Simulation summary

Task: estimate the r²SCAN shifted to the HSE06 gap result for RhSnSbO6 (P42nm).
Answer: refractive index at 589 nm (across c) 2.16 and refractive index at 589 nm (along c) 2.37

Task: estimate the r²SCAN result for the La-Ag-In compound La3Ag6In5 (Immm, no. 71).
Answer: unscreened plasma energy of free electrons 3.34 eV, least unscreened plasma energy over polarisations 3.08 eV, lowest plasmon 10.96 eV, plasmonic quality −ε1/ε2 at 633 nm 0.13, sunlight absorbed by an opaque piece 41 % and daylight through a 10 nm film 27 %

Q: What does r²SCAN give for LaNiRuB2 (lanthanum nickel ruthenium boride) (I-4m2, no. 119)?
A: The elastic constant (C11) is 271 GPa, the elastic constant (C12) is 116 GPa, the elastic constant (C13) is 73.7 GPa, the elastic constant (C33) is 173 GPa, the elastic constant (C44) is 58.4 GPa and the elastic constant (C66) is 136 GPa.

Task: estimate the r²SCAN+rVV10 result for KPb2(CO3)2F (P6_3/mmc, no. 194).
Answer: mean Bader basin volume (K) 17.5 Å³, mean Bader basin volume (Pb) 20.2 Å³, mean Bader basin volume (C) 3.3 Å³, mean Bader basin volume (O) 14.1 Å³ and mean Bader basin volume (F) 16.3 Å³